Computed values

Formula	Symmetry	System	measured	Functional	Result
willemite-II silicon nitride	-	neutral N monovacancy ($\mathrm{V_{N}}$), 28-atom supercell	undoped Si3N4 (amorphous): band gap = 5.0 eV (stoichiometric)	HSE03	calculated largest E$_{g}$ near the Fermi energy 2.316 eV; calculated HOMO-LUMO gap 0.000 eV; total magnetic moment per cell 1 Bohr magnetons; max. atomic spin moment m$_{s}$ 0.097 Bohr magnetons
ordered Cd$_{0.5}$Zn$_{0.5}$Te	R3m, no. 160	-	-	hybrid DFT (HSE06)	calculated largest E$_{g}$ near the Fermi energy 1.448 eV; calculated HOMO-LUMO gap 1.448 eV